VPdNi$_{2}$Ge$_{2}$ (#99), at 15 GPa / PET-OMAD-S (machine-learned potential) / lowest optical phonon at the zone centre (negative if imaginary): 97.41 cm⁻¹
cubic Al1 Cl6 Cs2 Na1 (#225) / DFT (PBEsol) / lowest optical phonon at the zone centre (negative if imaginary): 51.61 cm⁻¹ / mean electronic relative permittivity: 2.941 / long-wavelength refractive index (mean over directions): 1.715 / birefringence (extraordinary less ordinary index): 0.000
NbIrPb (#216) / PBE0+SOC / lowest optical phonon at the zone centre (negative if imaginary): 162.3 cm⁻¹
BaGaH$_{5}$ (#4) / DFT (r2SCAN) / lowest optical phonon at the zone centre (negative if imaginary): 15.13 cm⁻¹ / mean electronic relative permittivity: 3.710 / long-wavelength refractive index (mean over directions): 1.926